Computed values

- NiLaAsO6 in P-6c2, #188: DFT-r2SCAN theoretical band gap 1.77 eV
- ScMg2S3 in P-3m1, #164: r2SCAN+rVV10 width of the hyperbolic range of photon energy 0.88 eV, chroma C* 29, lightness L* 55, redness a* -15, yellowness b* 25, least plasma energy over polarisations 0.08 eV
- Ti3Ta6O14 in P-1: r2SCAN+U bulk modulus 168 GPa
- MoWS4 in P-6m2, #187: r2SCAN+rVV10 density 6.18 g/cm³, energy above competing phases 8 meV/atom, cohesive energy 5.40 eV/atom
- CuAg3Si2Te6 in P1, #1: r2SCAN+rVV10 density 5.83 g/cm³, energy above competing phases 24 meV/atom, cohesive energy 3.24 eV/atom
- Ti2C in R-3m, #166, spin-orbit: if heavy: DFT-r2SCAN logarithmic mean energy of the phonons that couple 28.4 meV, London penetration depth without defects in r2SCAN, with any correction for spin-orbit coupling 62 nm, coherence length without defects in r2SCAN, with any correction for spin-orbit coupling 680 nm, product of λ and the phonons' mean square energy in r2SCAN, with any correction for spin-orbit coupling 578 meV²
- fluorite-type PbO2: DFT-r2SCAN net moment 0.00 μB/atom
- PtI2 in Pnnm, #58, temperature: 900, bands: hse06, carriers: electrons, doping: 19: phonons at Γ and the response to a field (r2SCAN) static permittivity, as AMSET was given it 6.3, polar phonon's effective energy 5 meV
- Be3SiO5 in P21: a learned potential, Reuss's bound at 300 K, on a structure that the potential relaxed and DFT didn't Reuss bulk modulus at 300 K by a learned potential 153.6 GPa
- Mg2Si5O12 in I222: DFT-r2SCAN static permittivity 4.3
- SnPtSe in P2_13, #198: r2SCAN+rVV10 bulk modulus 122 GPa
- Bi3SnSb6 in R-3m, #166: r2SCAN+rVV10 volume 32.8 Å³/atom
- WBeO4 in F-43m, #216: DFT-r2SCAN volume 19.9 Å³/atom
- B5As4P in I-4, #82: DFT-r2SCAN energy of formation -0.18 eV/atom
- TaCsF6 in R-3, #148: r2SCAN+rVV10 shear modulus 8 GPa, Young's modulus 22 GPa
- InGd3O6 in R-3, #148: DFT-r2SCAN density 7.53 g/cm³, energy above competing phases 8 meV/atom, cohesive energy 6.40 eV/atom
- Ca4GeSe5 in I4, #79: r2SCAN+rVV10 net moment 0.00 μB/atom
- Ru3Hf3SiAs2 in P-62m, #189: DFT-r2SCAN shear modulus 94 GPa, Young's modulus 246 GPa
- GaBe2CuTe4 in I-42m, #121: DFT-r2SCAN volume 24.9 Å³/atom
- CuAlS2 in P-4m2, temperature: 300, mass of: Cu, mass: 27.0: Boltzmann equation in PET-MAD, on a structure that the potential relaxed and DFT didn't, with Cu's mass set to 27 mean lattice thermal conductivity at 300 K by the Boltzmann equation in a learned potential, with one element's mass changed 12.60 W/(m K), lattice thermal conductivity in its best direction at 300 K by the Boltzmann equation in a learned potential, with one element's mass changed 13.95 W/(m K), lattice thermal conductivity in its worst direction at 300 K by the Boltzmann equation in a learned potential, with one element's mass changed 9.90 W/(m K), ratio of the best direction's lattice thermal conductivity to the worst's at 300 K by the Boltzmann equation in a learned potential, with one element's mass changed 1.41, mean lattice thermal conductivity with one isotope of each element at 300 K by the Boltzmann equation in a learned potential, with one element's mass changed 12.66 W/(m K), mean width of the phonons, as a share of their frequency, at 300 K by the Boltzmann equation in a learned potential, with one element's mass changed 2.20 %
- In7Ge2P7 in R3m: r2SCAN+rVV10 net moment 0.00 μB/atom
- TaBSe3 in P3m1, #156: r2SCAN+rVV10 net moment 0.00 μB/atom
- Ga4Ni8HfMg3 in P-6m2, #187: r2SCAN, Reuss's bound at 300 K Reuss bulk modulus at 300 K by r2SCAN 99.4 GPa
- ZnCdSb4 in F222, #22: r2SCAN+rVV10 shear modulus 19 GPa, Young's modulus 49 GPa